Simulation summary

Fe23B6 (Cmmm) / r2SCAN / shear modulus 98 GPa / Young's modulus 251 GPa
Hf3WMo(PO4)6 (R3) / r2SCAN+U / shear modulus 51 GPa / Young's modulus 134 GPa
Mn2Pd (Immm) / r2SCAN / shear modulus 56 GPa / Young's modulus 144 GPa
AgCdZnAlS4 (I-4) / r2SCAN+rVV10 / shear modulus 22 GPa / Young's modulus 61 GPa
Ca3PbSe4 (I4/mmm) / r2SCAN+rVV10 / shear modulus 34 GPa / Young's modulus 84 GPa
NaLi2Al3Sb2Te2Br2 (P-4m2) / r2SCAN+rVV10 / shear modulus 11 GPa / Young's modulus 30 GPa
RbNaTlGaF6 (F-43m) / r2SCAN / shear modulus 26 GPa / Young's modulus 66 GPa
R-manganese dioxide / r2SCAN+U / shear modulus 83 GPa / Young's modulus 210 GPa
Li2Mg2Hf3N6 (C2/m) / r2SCAN / shear modulus 80 GPa / Young's modulus 205 GPa
K3NaO (Pm-3m) / r2SCAN / shear modulus 9 GPa / Young's modulus 22 GPa
Ba6BiAl(BO3)6 (R-3) / r2SCAN+rVV10 / shear modulus 38 GPa / Young's modulus 100 GPa
MgCuGaSn3As6 (P-42m) / r2SCAN+rVV10 / shear modulus 31 GPa / Young's modulus 80 GPa
Ti2InB2 (P-6m2) / r2SCAN / shear modulus 128 GPa / Young's modulus 301 GPa
orthorhombic rhodium germanide / r2SCAN / shear modulus 66 GPa / Young's modulus 175 GPa
Ca3Cd2As2Se2 (R-3m) / r2SCAN+rVV10 / shear modulus 35 GPa / Young's modulus 87 GPa
Pt7Te13 (P3) / r2SCAN+rVV10 / shear modulus 27 GPa / Young's modulus 67 GPa
Sc3Ti3N5 (P2_1/m) / r2SCAN / shear modulus 152 GPa / Young's modulus 366 GPa
NbCoAl (Pnma) / r2SCAN / shear modulus 70 GPa / Young's modulus 178 GPa
Ga2AlP3 (Cmc2_1) / r2SCAN / shear modulus 54 GPa / Young's modulus 136 GPa
HfZn (Cmcm) / PBEsol / shear modulus 65 GPa / Young's modulus 165 GPa
SrGaSbO (P6_3mc) / r2SCAN+rVV10 / shear modulus 33 GPa / Young's modulus 83 GPa
CsThPa2O3N3 (C2/m) / r2SCAN+rVV10 / shear modulus 37 GPa / Young's modulus 97 GPa
ZnTh2N2 (I4/mmm) / r2SCAN / shear modulus 31 GPa / Young's modulus 82 GPa
CrTe7O16 (P1) / r2SCAN / shear modulus 34 GPa / Young's modulus 77 GPa